First-principles data

crystal, space group, case, method, remark, result
"HfO2 in the polar orthorhombic Pca2_1 structure with Y replacing 6.25% and Gd replacing 6.25% of the cations, charge-balanced by vacancies on 3.12% of the O sites", -, "zero pressure, single Hf28Y2Gd2O62 SQS realization, uniform (no nucleation or domain walls) switching through the tetragonal phase", r2SCAN, the same calculation in r2SCAN+rVV10 missed its lab check; real films switch at far lower fields, intrinsic coercive field from the path's steepest slope (forward) 10.2 MV/cm; intrinsic coercive field from the path's steepest slope (backward) 3.3 MV/cm
N_Si–H complex near the Si(001)/HfO2 interface, -, "1.8 Å deep in Si, interface 1, top HfO2/Si(001) interface", HISS, one site in one model; includes a wider rearrangement of the stack; the passivant doesn't stay bonded at the defect; not checked against measurements, binding energy (positive if bound) relative to a free H atom (charge +1 before and after) 1.64 eV; binding energy (positive if bound) relative to a free H atom (charge -1 before and after) 1.80 eV
GaAs (gallium monoarsenide), "F-43m, no. 216", "B_Ga at the Ga core of the perfect 60° dislocation, Burgers vector 1/2⟨110⟩, line along ⟨110⟩, glide plane (111), core structure: glide set, with a 5/7 ring and a single period, one defect per 16.0 Å of line", dielectric-dependent r²SCAN hybrid on r²SCAN geometries, the same calculation in r2SCAN missed its lab check in Si, "binding energy to the dislocation (positive if they attract, charge 0) 0.78 eV"
baddeleyite (zirconium(IV) oxide), -, "Zr-site Hf next to Zr-site Y, charge +1, spin 1, about C1 symmetry, nucleus: Zr with 7 O at 2.09 to 2.18 Å, 2.18 Å from the atom with the most spin", DD-PBE0 on HSE06 geometries, the isotropic part lacks core polarization, axial ⁹¹Zr hyperfine coupling b (A∥ = a + 2b) 0.20 MHz
"aqueous etching of the Hf–O linkage of the cluster Hf(OH)3-OY(OH)2(H2O), a model of doped or mixed HfO2, by HF", -, "3 additional explicit water molecules, 1 M etchant, pathway in which the metal first binds the incoming group", ωB97M-V/SMD//B3LYP-D4, "this method missed its lab check; includes the metal's uptake of water; the metal may hold too few waters; forms with a further bridge, which can be much lower, were left out", electronic energy of the second transition state relative to the separated reactants (Hf-O breaks and H transfer) -159.1 kJ/mol
short-circuited TiN(111)/HfO2(001)/TiN(111) capacitor with a polar Pca2_1 film and Ti-terminated electrodes, -, "8 cation planes thick, rock-salt TiN strained to fit the film, abrupt single-domain model, polarization counted from cubic fluorite, with 1/2 O removed and 1/2 F added for each outermost cation at its top interface, polarized away from the top interface", r²SCAN+rVV10, not checked against measurements; includes any change in the interface's reconstruction, "energy change from the stoichiometric interface (relative to O2 and F2 at 0 K, uncorrected) 0.90 eV per O replaced"
Ti(CH3)Cl3_ads + H_ads → TiCl3_ads + CH4_ads on mixed Si/Ti-terminated C54-TiSi2(131) (a < b < c), -, -, harmonic transition-state theory on optB88-vdW//rev-vdW-DF2, the same calculation in rev-vdW-DF2 missed its lab check on barriers, "log10 of the forward rate constant in s⁻¹ (200 °C, per site at unit coverages) 4.9; log10 of the forward rate constant in s⁻¹ (300 °C, per site at unit coverages) 6.4; log10 of the forward rate constant in s⁻¹ (400 °C, per site at unit coverages) 7.4; log10 of the backward rate constant in s⁻¹ (300 °C, per site at unit coverages) -5.5"
corundum-type gallium sesquioxide, -, "Ga-site Mg, q = +1, w/o free-carrier scattering, directional avg.", PBEsol (partly with r²SCAN force constants) + T-matrix and Boltzmann transport, the same calculation in r2SCAN missed its lab check on dopants that give free carriers; the defect's scattering is probably a little low, lattice thermal conductivity at 300 K (1e17 defects/cm³) 15.2 W/(m K); lattice thermal conductivity at 300 K (1e18 defects/cm³) 15.2 W/(m K); lattice thermal conductivity at 300 K (1e19 defects/cm³) 15.0 W/(m K); lattice thermal conductivity at 300 K (1e20 defects/cm³) 13.1 W/(m K); lattice thermal conductivity at 300 K (1e21 defects/cm³) 7.59 W/(m K)
H3O⁺-mediated hydrolysis of the Si-H bond of the SiH2(GeH3)-H cluster (model for SiGe) in water, -, "extra explicit H2O: 3, etchant: 1 mol/L, pathway: direct, no adduct", LC-ωPBE-D3(BJ)/SMD//B3LYP-D4, "this method missed its lab check; probably too high, as the hydronium must stay beside the bond", "Gibbs energy of the reactant complex relative to the separated reactants (25 °C) 31.2 kJ/mol; Gibbs energy of the transition state relative to the separated reactants (Si-O forms, Si-H breaks and 3 H transfers, 25 °C) 133.5 kJ/mol; Gibbs energy of the product complex relative to the separated reactants (25 °C) -8.8 kJ/mol"
MoSi2 (moly disilicide), "I4/mmm, no. 139", "F in an interstitial position, a further low-energy site, F surrounded by 1 Si and 2 Mo, offset 1.07 Å from the closest undisplaced Si position", r2SCAN, not checked against measurements, "relative energy (above r2SCAN's most stable site, which has F next to 1 Si and 1 Mo; without zero-point energy) 0.13 eV"
a free-standing (011) film of 8 cation layers cut from polar orthorhombic (Pca21) Hf0.5Zr0.5O2, -, "polar axis c, Hf and Zr in alternate planes, at +1.5% biaxial strain, bare", r²SCAN+rVV10, the same calculation in HSE06 missed its lab check; it may have no barrier to the lower form; only metastable; the k-mesh can miss a band edge, "ionisation energy (from the bulk band edge, polarization's positive face) 5.62 eV; ionisation energy (from the bulk band edge, polarization's negative face) 7.26 eV"
BN, F-43m, "interstitial Ag, with the pure elements as reservoirs", HSE06, a lower state may be missing; not converged with the cell's size; the guest may have taken a host atom's site; not checked against measurements, formation energy with Fermi level in mid gap 19.72 eV; most stable charge with Fermi level in mid gap 1 e; formation energy with Fermi level at valence band top (charge +1) 16.82 eV; formation energy with Fermi level at valence band top (charge -1) 22.68 eV; formation energy with Fermi level at valence band top (charge -3) 34.02 eV